compound & symmetry & system & theory & result \\
\hline
PbLa$_2$ReO$_6$ & P-1 & - & r²SCAN & ΔH$_f$ -2.61 eV/atom \\
manganese(II) chloride & P-31m & - & r²SCAN & net magnetic moment μ 0.56 μ_B/atom \\
LuBS$_3$ & R-3c & spin-restricted & r²SCAN & ΔH$_f$ -1.34 eV/atom \\
Pd3Ga & Pnma & no spin & GGA-PBE & crystal density 10.62 g/cm^3; cohesive energy E$_c$ 3.92 eV/atom; density of states at the Fermi level 0.53 per eV per atom \\
CsFe2O4 & I-4 & - & r²SCAN & average volume per atom 19.1 Å3/atom \\
LiNiPdSi & F-43m & - & r²SCAN & ΔH$_f$ -0.54 eV/atom \\
NaAgAl2Te4 & I-4 & - & r²SCAN+rVV10 & average volume per atom 31.9 Å3/atom \\
Na$_3$Co$_4$Ge$_4$ & I-43m & - & GGA-PBEsol & net magnetic moment μ 0.00 μ_B/atom \\
Be$_3$ReN$_4$ & I-42m & - & r²SCAN & ΔH$_f$ -0.68 eV/atom \\
KNiBr$_3$ & P6$_3$/mmc & - & r²SCAN+rVV10 & average volume per atom 27.4 Å3/atom \\
ScAl$_2$CON & R-3m & - & r²SCAN & average volume per atom 11.1 Å3/atom \\
Pb2YRuO6 & C2/m & - & r²SCAN & ΔH$_f$ -1.87 eV/atom \\
Li$_7$N$_2$Cl & R3m & - & r²SCANh & computed energy gap 2.70 eV \\
Hf$_2$VO$_6$ & P4$_2$/mnm & - & GGA-PBE & maximum local moment m$_{max}$ 0.80 Bohr magnetons; μ_0M_s 0.11 T; ferromagnetic stabilization energy relative to the lowest competing magnetic order 4 meV per magnetic atom \\
NaLaTe$_2$ & R-3m & - & HSE & computed energy gap 2.08 eV \\
GdZn$_3$P$_3$ & P6$_3$/mmc & - & r²SCAN+rVV10 & ΔH$_f$ -0.73 eV/atom \\
lanthanum nitride & Pmmn & - & r²SCAN+rVV10 & net magnetic moment μ 0.00 μ_B/atom \\
Ag$_6$Ni$_5$O$_8$ & P2/m & - & r²SCAN & computed energy gap 0.00 eV \\
SrSiS$_3$ & P2$_1$/c & - & r²SCAN+rVV10 & net magnetic moment μ 0.00 μ_B/atom \\
Cs$_3$NbO$_2$(O$_2$)$_2$ & P2 & - & r²SCAN & average volume per atom 22.3 Å3/atom \\
Cs$_3$MgBr$_4$Cl & I4/mcm & - & HSE & computed energy gap 5.48 eV \\
LiSrNb2O6F & I-4m2 & - & HSE & computed E$_g$ (direct) 4.15 eV \\
PBr$_2$Cl & P-1 & - & r²SCAN+rVV10 & crystal density 3.09 g/cm^3; energy relative to the most stable decomposition products 9 meV per atom; cohesive energy E$_c$ 2.50 eV/atom \\
Li$_7$Ir & Fm-3m & - & r²SCAN & average volume per atom 14.9 Å3/atom \\
AlZrF$_6$ & P-1 & - & r²SCAN & net magnetic moment μ 0.12 μ_B/atom \\
NaLiFeO3 & Fdd2 & - & r²SCAN+U & ΔH$_f$ -1.73 eV/atom \\
LiCrF4 & P3 & - & r²SCAN & ΔH$_f$ -3.10 eV/atom \\
Tb$_2$Se$_2$S & Immm & - & r²SCAN+rVV10 & average volume per atom 27.8 Å3/atom \\
W$_2$FeB$_2$ & Immm & - & r²SCAN & shear modulus μ 201 GPa; elastic modulus 498 GPa \\
Suzuki phase Na$_6$MnCl$_8$ & - & - & GGA-PBE & maximum local moment m$_{max}$ 4.40 Bohr magnetons; μ_0M_s 0.00 T; ferromagnetic stabilization energy relative to the lowest competing magnetic order -1 meV per magnetic atom \\
Hf$_6$NiSb$_2$ & P-62m & - & r²SCAN & crystal density 12.36 g/cm^3; energy relative to the most stable decomposition products -67 meV per atom; cohesive energy E$_c$ 5.87 eV/atom; density of states at the Fermi level 0.55 per eV per atom \\
LaZn$_3$P$_3$ & P6$_3$/mmc & - & r²SCAN & average volume per atom 20.5 Å3/atom \\